Calculations on a freestanding ZrO2 membrane with (101) faces and 6 cation layers, derived from the tetragonal P42/nmc polymorph (indexed on a 3.6 × 3.6 × 5.2 Å cell, with 2 H2O taken up on each face, doped with 1 Sr for Zr and 1 O vacancy per 45 Å² cell, dopants in the second cation layer) with LDA on r2SCAN+rVV10 geometries (remark: the same calculation in r2SCAN+rVV10 missed its lab check; includes a lasting rearrangement of the host; includes a rearrangement of a face with the dopants in the middle) yield a segregation energy from the film's middle (negative if favorable) of -0.824 eV per Sr.
Calculations on dissociation of adsorbed SiClI into SiI* and Cl* on Si-terminated Mo5Si3(110) with harmonic transition-state theory on rev-vdW-DF2 (remark: this method missed its lab check on barriers) yield a log10 of the forward rate constant in s⁻¹ (200 °C) of 4.6, a log10 of the forward rate constant in s⁻¹ (300 °C) of 6.0, a log10 of the forward rate constant in s⁻¹ (400 °C) of 6.9 and a log10 of the backward rate constant in s⁻¹ (300 °C, per site at unit coverages) of 3.0.
With r2SCAN+rVV10, we obtain for the band of the symmetric Ru-Mo stretch of Mo bonded to three Cl and four Ru (mixed with the motion of the slab's own bonds; Mo-Cl stretch of Cl bonded to Mo and Ru; one mode per cell) at the reacting site after the step MoCl4* → MoCl3* + Cl* (earlier: MoCl5 dissociates at its bond to Cl) on adsorbate-free Ru(0001) (1.0 nm² cell) (remark: such values missed their lab check in r2SCAN+rVV10; the product may have lower forms) a harmonic wavenumber of 310 cm-1.
Calculations on one adsorbed Ag atom on the bare (100) surface of MgO with r2SCAN+rVV10 (remark: this method missed its lab check on metal adatoms) yield an adsorption energy from the free atom (negative if bound) of -0.753 eV.